DFT results

## V2MoNi [P4/mmm, tetragonal], under 3 GPa
HSE12s results
mean density of states in a window of roughly ±0.2 eV centred on E_F: 0.845 states/eV per atom

## Ag2HgSnS2Se2 [Fmm2, orthorhombic]
B3PW91 results
calculated energy gap: 0.93 eV